Computed values

Q: What does BEEF-vdW give for the (10-10) surface of Sc3FeGa3Sn2 [P-62m] (18.0 Å film) (remark: doubtful: it includes the strain energy of another functional's geometry)?
A: The specific surface energy is 0.9 J m-2.

Q: What does PBEsol give for LiTiPtGa [P4/nmm]?
A: The electronic density of states near the Fermi level (within about 0.4 eV) is 0.450 states/eV per atom.

Q: What does evGW0@PBEsol give for HfP2O6F2 [P-3m1]?
A: The calculated energy gap is 8.5 eV.

Task: estimate the r2SCAN result for a Zr-on-Hf substitution (Zr_Hf) (site 1 of 2) in Hf2TiN3 [P21/m] (Zr doping level: 25%).
Answer: a-axis length 5.453 angstrom, b-axis lattice constant 3.154 angstrom, unit-cell parameter c 7.705 angstrom, average nearest-neighbor distance at the 6-coordinate dopant site 2.274 angstrom and relative change in volume per atom 0.599 %